AlCu3O6Sc2 (C2/m); hybrid DFT (HSE06) (remark: doubtful: it includes the strain energy of another functional's geometry); energy of mixing from CuAlO2 and CuScO2 in the R-3m structure 32.62 meV/atom